Calculated properties

wurtzite AlN (P63mc), Ag on Al's site, in its lowest form at each charge by HSE06 (remark: it may have changed its form; not checked against measurements) → Fermi level above EV at which the stable charge state changes between 0 and -1, with -2% biaxial strain in the (001) plane 2.109 eV
Si(100)-(2×1), with one H on each dimer atom, surface Si atom (bonded to 3 Si, and to Si of the adsorbate; level with the adsorbate-free surface's top heavy atom) beside the adsorbed product of the step Si-H* + SiPh(OMe)3 → Si-SiPh(OMe)2* + MeOH, coverage 0.85 per nm² by r2SCAN ΔSCF on r2SCAN+rVV10 geometries (remark: its lab check passed, but had no case like this; the product may have lower forms) → Si 2p3/2 core-level binding energy (CLBE, from the surface's pre-adsorption vacuum level, aligned to one measured peak) 103.79 eV, ΔBE(Si 2p3/2) vs. the substrate peak -0.06 eV, initial-state contribution to the Si 2p3/2 core-level shift relative to the substrate peak -0.18 eV, ΔBE_final(Si 2p3/2) vs. substrate peak 0.12 eV
3C-carborundum, N incorporated on the C sublattice, charge +1, no free-carrier scattering, 1e20 defects/cm³ by PBEsol (partly with r2SCAN force constants) + T-matrix and Boltzmann transport (remark: the same calculation in r2SCAN missed its lab check on dopants that give free carriers; the change in the bonds probably reaches beyond the atoms calculated) → mean rate of pure mass-difference scattering of phonons by defects at 2 THz 0.00038 ns⁻¹, mean rate of pure mass-difference scattering of phonons by defects at 3 THz 0.0020 ns⁻¹, mean rate of pure mass-difference scattering of phonons by defects at 4 THz 0.0068 ns⁻¹, mean rate of pure mass-difference scattering of phonons by defects at 6 THz 0.043 ns⁻¹, mean rate of pure mass-difference scattering of phonons by defects at 8 THz 0.20 ns⁻¹, mean rate of pure mass-difference scattering of phonons by defects at 12 THz 0.18 ns⁻¹
gaseous AlMe3(OH2), name: aquatrimethylaluminium by CCSD(T)//ωB97X-D3(BJ) (remark: not checked against measurements) → first vertical ionization energy 9.27 eV, adiabatic ionization energy 8.11 eV
the reaction AlCl3* + ScBr3* → AlBrCl3* + ScBr2* on Al/Sc-terminated Al3Sc(111) by harmonic transition-state theory on RPBE//rev-vdW-DF2 (remark: only an estimate, as no saddle converged; further bonds break past the saddle) → log10 k_fwd (s⁻¹ per site, unit coverages) at 200 °C 0.3, log10 k_fwd (s⁻¹ per site, unit coverages) at 300 °C 2.5, log10 k_fwd (s⁻¹ per site, unit coverages) at 400 °C 4.1
gas-phase dissociative electron attachment e⁻ + GeEtCl3 → GeEtCl2 + Cl⁻ by ωB97M-V//ωB97X-D3(BJ) (remark: not checked against measurements) → thermochemical onset at 0 K 0.42 eV
HfO2 in the monoclinic P21/c structure with 4.69% O-site vacancies, uncompensated, stress-free, Hf32O61 cell by PBEsol (remark: not checked against measurements) → minimum pseudocubic lattice parameter 5.087 angstrom, intermediate pseudocubic lattice constant 5.178 angstrom, longest pseudocubic lattice parameter 5.243 angstrom
gas-phase reaction AlClF2 → AlF2 + Cl by ωB97M-V//PBE0-D3(BJ) (remark: not checked against measurements) → enthalpy change for the reaction at 298 K 491.7 kJ mol⁻¹